Computed values

Within r2SCAN+U, CuFeO3 [R-3] is found to have a volumetric swelling on lithium uptake of 5.7 %, an average open-circuit voltage (OCV) for Li insertion of 2.51 V, an average binding energy E_b of Li in the voids of the host lattice of 2.51 eV atom⁻¹, a lithium atoms accommodated per host formula unit of 0.5 and a ΔE vs. competing phases (Li-filled host) of 126 meV per atom.
CaMnF5 [C2/c] was studied in r2SCAN+U, where its volumetric swelling on lithium uptake equals 1.6 %, its average open-circuit voltage (OCV) for Li insertion equals 3.51 V, its average binding energy E_b of Li in the voids of the host lattice equals 3.51 eV atom⁻¹, its lithium atoms accommodated per host formula unit equals 0.5 and its ΔE vs. competing phases (Li-filled host) equals 53 meV per atom.
Within r2SCAN+U, wolframite-type MnMoO4 is found to have a volumetric swelling on lithium uptake of 11.5 %, an average open-circuit voltage (OCV) for Li insertion of 1.97 V, an average binding energy E_b of Li in the voids of the host lattice of 1.97 eV atom⁻¹, a ΔE vs. competing phases (Li-filled host) of 69 meV per atom and an average Li insertion potential of 1.97 V.
Within r2SCAN+U, Co2OF3 [Imma] is found to have a volumetric swelling on lithium uptake of 5.9 %, an average open-circuit voltage (OCV) for Li insertion of 3.46 V, an average binding energy E_b of Li in the voids of the host lattice of 3.46 eV atom⁻¹, a lithium atoms accommodated per host formula unit of 0.5 and a ΔE vs. competing phases (Li-filled host) of 123 meV per atom.
Within r2SCAN+U, YBiCr2O8 [F222] is found to have a volumetric swelling on lithium uptake of 3.8 %, an average open-circuit voltage (OCV) for Li insertion of 2.67 V, an average binding energy E_b of Li in the voids of the host lattice of 2.67 eV atom⁻¹, a lithium atoms accommodated per host formula unit of 1 and a ΔE vs. competing phases (Li-filled host) of 110 meV per atom.
CaMnF6 [R-3] was studied in r2SCAN+U, where its volumetric swelling on lithium uptake equals 6.2 %, its average open-circuit voltage (OCV) for Li insertion equals 4.26 V, its average binding energy E_b of Li in the voids of the host lattice equals 4.26 eV atom⁻¹, its lithium atoms accommodated per host formula unit equals 1 and its ΔE vs. competing phases (Li-filled host) equals 53 meV per atom.
Within r2SCAN+U, MnF3 [C2/c] is found to have a volumetric swelling on lithium uptake of 7.8 %, an average open-circuit voltage (OCV) for Li insertion of 4.08 V, an average binding energy E_b of Li in the voids of the host lattice of 4.08 eV atom⁻¹, a lithium atoms accommodated per host formula unit of 0.5 and a ΔE vs. competing phases (Li-filled host) of 29 meV per atom.
Within r2SCAN+U, CuNi4O8 [C2/m] is found to have a volumetric swelling on lithium uptake of 1.5 %, an average open-circuit voltage (OCV) for Li insertion of 4.28 V, an average binding energy E_b of Li in the voids of the host lattice of 4.28 eV atom⁻¹, a lithium atoms accommodated per host formula unit of 1 and a ΔE vs. competing phases (Li-filled host) of 33 meV per atom.
CoAsO4 [I4_1md] was studied in r2SCAN+U, where its volumetric swelling on lithium uptake equals 51.3 %, its average open-circuit voltage (OCV) for Li insertion equals 3.82 V, its average binding energy E_b of Li in the voids of the host lattice equals 3.82 eV atom⁻¹ and its lithium atoms accommodated per host formula unit equals 1.
Within r2SCAN+U, FeF4 [Cmce] is found to have a volumetric swelling on lithium uptake of 20.9 %, an average open-circuit voltage (OCV) for Li insertion of 4.83 V, an average binding energy E_b of Li in the voids of the host lattice of 4.83 eV atom⁻¹, a lithium atoms accommodated per host formula unit of 2 and a ΔE vs. competing phases (Li-filled host) of 39 meV per atom.
Fe2TeO6 [P4_2/mnm] was studied in r2SCAN+U, where its volumetric swelling on lithium uptake equals 11.9 %, its average open-circuit voltage (OCV) for Li insertion equals 2.33 V, its average binding energy E_b of Li in the voids of the host lattice equals 2.33 eV atom⁻¹, its lithium atoms accommodated per host formula unit equals 2 and its ΔE vs. competing phases (Li-filled host) equals 126 meV per atom.
Within r2SCAN+U, ErCrO4 [I41/amd] (remark: 4f levels left out) is found to have a volumetric swelling on lithium uptake of 3.2 %, an average open-circuit voltage (OCV) for Li insertion of 2.47 V, an average binding energy E_b of Li in the voids of the host lattice of 2.47 eV atom⁻¹, a lithium atoms accommodated per host formula unit of 0.5 and a ΔE vs. competing phases (Li-filled host) of 79 meV per atom.
Within r2SCAN+U, FeNbO4 [C2/m] is found to have a volumetric swelling on lithium uptake of 8.9 %, an average open-circuit voltage (OCV) for Li insertion of 2.24 V, an average binding energy E_b of Li in the voids of the host lattice of 2.24 eV atom⁻¹, a lithium atoms accommodated per host formula unit of 1 and a ΔE vs. competing phases (Li-filled host) of 34 meV per atom.